Simulation summary

- a Si vacancy with added 2 H near the interface of SiO2 on 4H-SiC(11-20), 2.3 Å into the 4H-SiC from interface 1: TASK (remark: one site in one model; shallow levels aren't counted; a broken-symmetry spin state) equilibrium defect charge at EF − EV = 0, referenced to the 4H-SiC valence band 0.00 e, stable charge state for EF at the 4H-SiC conduction band minimum -2 e